Calculations on the (110) surface of W (space group Pm-3n) (11.6 Å film) with r2SCAN yield a density of states within about 0.2 eV of the Fermi energy of 0.795 states/eV per atom.
Calculations on a (100) film of V₂MoAu (about 9 Å thick (on the ordered crystal's own axes), with Pt for the outermost Au) with PBEsol yield a density of states within about 0.2 eV of the Fermi energy of 0.931 states/eV per atom, a spin polarization around the Fermi energy of 13.89 % and a maximum local spin moment of 1.881 Bohr magnetons.
Calculations on Ru₂IrCuAl₂ (space group No. 123) with r2SCAN yield a density of states within about 0.2 eV of the Fermi energy of 0.946 states/eV per atom.
With WC, we obtain for the (110) face of TaCu₂Al (space group No. 99) (6.0 Å film) a density of states within about 0.2 eV of the Fermi energy of 0.632 states/eV per atom.
Calculations on the (100) face of Ba₂Sr₂Ca₃ (space group No. 2) (7.7 Å film) with PBEsol yield a density of states within about 0.2 eV of the Fermi energy of 1.741 states/eV per atom.
Calculations on the (100) face of Zr₂PdSi₂ (space group No. 71) (3.8 Å film) with LDA yield a density of states within about 0.2 eV of the Fermi energy of 0.955 states/eV per atom.
Calculations on the (100) face of Mo₅Ag (space group No. 10) (10.7 Å film) with HISS yield a density of states within about 0.2 eV of the Fermi energy of 0.544 states/eV per atom.
With PBEsol, we obtain for NiFe (space group No. 141) a density of states within about 0.2 eV of the Fermi energy of 1.005 states/eV per atom, a Fermi velocity averaged over the Fermi surface of 2.711 10⁵ m/s, a spin polarization around the Fermi energy of -66.24 % and a maximum local spin moment of 2.593 Bohr magnetons. In experiments on Fe0.5Ni0.5 (alloy, Fm-3m), the ordered moment is 2.54 μB (single crystal, for Fe, 300 K, disordered, neutron scattering).
With HSE06, we obtain for the (101) face of Ti₃MoCo₂ (space group No. 123) (8.6 Å film) a density of states within about 0.2 eV of the Fermi energy of 0.539 states/eV per atom.
Calculations on the (100) face of Ni₃Cu (space group No. 44) (6.1 Å film) with HSE06 yield a density of states within about 0.2 eV of the Fermi energy of 0.193 states/eV per atom, a spin polarization around the Fermi energy of 17.74 % and a maximum local spin moment of 1.028 Bohr magnetons.
Calculations on Ta₂Ru₃IrAl₂ (space group No. 99) with mBEEF yield a density of states within about 0.2 eV of the Fermi energy of 0.472 states/eV per atom.
With r2SCAN, we obtain for a (001) film of Ag₄Cu (about 11 Å thick ({103} on the underlying tetragonal axes), with Au for the outermost Ag) a density of states within about 0.2 eV of the Fermi energy of 0.272 states/eV per atom.
Calculations on RuPtZnAl (space group No. 216) with HSE06 yield a density of states within about 0.2 eV of the Fermi energy of 0.222 states/eV per atom and a Fermi velocity averaged over the Fermi surface of 10.30 10⁵ m/s.
With PBEsol, we obtain for Rh8Co (space group I4/mmm) (remark: not the ground state) a density of states within about 0.2 eV of the Fermi energy of 1.407 states/eV per atom, a spin polarization around the Fermi energy of 8.28 % and a maximum local spin moment of 1.185 Bohr magnetons.
Calculations on the (101̄0) face of TiPt₂Ga (space group No. 194) (7.3 Å film) with PBEsol yield a density of states within about 0.2 eV of the Fermi energy of 0.621 states/eV per atom.
Calculations on the (100) face of Nb₂CoSi₂ (space group No. 12) (8.4 Å film) with vdW-DF3-opt1 yield a density of states within about 0.2 eV of the Fermi energy of 0.675 states/eV per atom.